gas-phase dissociation In(O)Me⁻ → InO + CH3⁻ | ωB97M-V//ωB97X-D3(BJ) (remark: not checked against measurements) | dissociation energy at 0 K: 2.89 eV
gas-phase dissociation RhCp(CO)(NCMe)⁺ → RhCp(NCMe)⁺ + CO, NCMe: acetonitrile | ωB97M-V//ωB97X-D3(BJ) (remark: not checked against measurements; far from the other functionals) | dissociation energy at 0 K: 1.51 eV
WOCl4(C2H4)⁺(g) dissociating from its rearranged geometry to WOCl3(C2H4)⁺(g) and Cl(g) | ωB97M-V//ωB97X-D3(BJ) (remark: not checked against measurements) | dissociation energy at 0 K: 1.19 eV
gas-phase dissociation Nb(NtBu)⁺ → Nb⁺ + NtBu | ωB97M-V//ωB97X-D3(BJ) (remark: not checked against measurements; unsure, as CCSD(T) disagrees; an atom's spin-orbit lowering may be too small) | dissociation energy at 0 K: 5.37 eV